fluorite calcium fluoride, interstitial aluminum (Al_i) diffusion, path: the lowest for long-range travel, charge +1 / DFT-r2SCAN (remark: a rival form or path lies close; not checked against measurements) / migration barrier at a hydrostatic volumetric strain of -1.5% 1.257 eV / migration barrier at a hydrostatic volumetric strain of +1.5% 1.203 eV / diffusion barrier with -2% equibiaxial strain applied in the (001) plane (most favourable orientation) 1.345 eV / diffusion barrier with +2% equibiaxial strain applied in the (001) plane (most favourable orientation) 1.167 eV / lowest migration barrier over all orientations with uniaxial stress along [110] giving -1% strain 1.169 eV / lowest migration barrier over all orientations with uniaxial stress along [110] giving +1% strain 1.143 eV
alpha-quartz germania [P3_121, trigonal], interstitial gold (Au_i) diffusion, path: the lowest for long-range travel along one line, charge +1 / DFT-r2SCAN (remark: a rival form or path lies close; not checked against measurements) / migration barrier at a hydrostatic volumetric strain of -1.5% 0.654 eV / migration barrier at a hydrostatic volumetric strain of +1.5% 0.622 eV / E_m at -2% biaxial (001) in-plane strain 0.685 eV / E_m at +2% biaxial (001) in-plane strain 0.592 eV / lowest migration barrier over all orientations with uniaxial stress along [100] giving -1% strain 0.630 eV / lowest migration barrier over all orientations with uniaxial stress along [100] giving +1% strain 0.597 eV
rock-salt zirconium mononitride, zirconium-vacancy-assisted migration of zirconium-site silver, path: the lowest for long-range travel / DFT-PBEsol (remark: a rival form or path lies close; not checked against measurements) / migration barrier at a hydrostatic volumetric strain of -1.5% 3.578 eV / migration barrier at a hydrostatic volumetric strain of +1.5% 3.233 eV / diffusion barrier with +2% equibiaxial strain applied in the (001) plane (most favourable orientation) 3.047 eV / lowest migration barrier over all orientations with uniaxial stress along [100] giving +1% strain 3.324 eV
disilicon dinitride oxide [Cmc2_1, orthorhombic], interstitial antimony (Sb_i) diffusion, path: the lowest for long-range travel along one line, charge -1 / DFT-r2SCAN (remark: a rival form or path lies close; not checked against measurements) / migration barrier at a hydrostatic volumetric strain of -1.5% 0.950 eV / migration barrier at a hydrostatic volumetric strain of +1.5% 0.737 eV / E_m at +2% biaxial (001) in-plane strain 0.648 eV / migration energy at -1% strain under uniaxial stress along [100] 0.829 eV / migration energy at +1% strain under uniaxial stress along [100] 0.851 eV